Simulation summary

gas-phase dissociation Hdmap⁺ → CH3CH(CH2)OH⁺ (rearranged) + NMe2, parent molecule: 1-dimethylamino-2-propanol by ωB97M-V//ωB97X-D3(BJ) (remark: not checked against measurements) -> E_diss at 0 K 1.56 eV
the gas-phase dissociation PO(OH)⁺ → P(OH) + O⁺ by ωB97M-V//ωB97X-D3(BJ) (remark: not checked against measurements; unsure, as CCSD(T) disagrees) -> E_diss at 0 K 10.03 eV
reaction InBrI⁺(g) → InI(g) + Br⁺(g) by ωB97M-V//ωB97X-D3(BJ) (remark: not checked against measurements) -> E_diss at 0 K 5.62 eV
loss of NH2⁺ from gaseous AlF2(NH2)⁺ to leave neutral AlF2 by ωB97M-V//ωB97X-D3(BJ) (remark: not checked against measurements) -> E_diss at 0 K 5.57 eV
anion dissociation (WOBr2⁻ → WOBr⁻ + Br, gas phase) by ωB97M-V//ωB97X-D3(BJ) (remark: not checked against measurements; a ground state's spin is unsure) -> E_diss at 0 K 4.06 eV
gas-phase I-loss channel [ZrClI]⁺ → [ZrCl]⁺ + I by ωB97M-V//ωB97X-D3(BJ) (remark: not checked against measurements) -> E_diss at 0 K 3.21 eV
gas-phase dissociation PtCp(OH)⁺ → PtCp⁺ + OH by ωB97M-V//ωB97X-D3(BJ) (remark: not checked against measurements; a ground state's spin is unsure) -> E_diss at 0 K 3.43 eV
anion dissociation (GeHF⁻ → GeH⁻ + F, gas phase) by ωB97M-V//ωB97X-D3(BJ) (remark: not checked against measurements) -> E_diss at 0 K 5.11 eV
gas-phase dissociation ZrMeCl2⁻ → ZrCl2 + CH3⁻ by ωB97M-V//ωB97X-D3(BJ) (remark: not checked against measurements; a ground state's spin is unsure) -> E_diss at 0 K 4.21 eV
gas-phase dissociation InH(NEtMe)⁺ → InH + NEtMe⁺ (rearranged) by ωB97M-V//ωB97X-D3(BJ) (remark: not checked against measurements) -> E_diss at 0 K 0.02 eV
anion dissociation (PbH4⁻ → PbH3⁻ + H, gas phase) by ωB97M-V//ωB97X-D3(BJ) (remark: not checked against measurements; the ion is at best metastable) -> E_diss at 0 K 0.56 eV
gas-phase F-loss channel [WFCl]⁺ → [WCl]⁺ + F by ωB97M-V//ωB97X-D3(BJ) (remark: not checked against measurements) -> E_diss at 0 K 5.66 eV
gas-phase dissociation MnCp2⁻ → MnCp + Cp⁻ by ωB97M-V//ωB97X-D3(BJ) (remark: not checked against measurements; the double hybrid and the other functionals disagree) -> E_diss at 0 K 1.59 eV
gas-phase dissociation BCl(OtBu)⁻ (in loosely held pieces) → B(OtBu) + Cl⁻ by ωB97M-V//ωB97X-D3(BJ) (remark: not checked against measurements) -> E_diss at 0 K 0.83 eV
gas-phase dissociation SnH3Ph⁻ → SnH2Ph + H⁻ by ωB97M-V//ωB97X-D3(BJ) (remark: not checked against measurements; the ion is at best metastable) -> E_diss at 0 K 2.11 eV
loss of NH2⁺ from gaseous Se(NH2)2⁺ to leave neutral Se(NH2) by ωB97M-V//ωB97X-D3(BJ) (remark: not checked against measurements) -> E_diss at 0 K 5.39 eV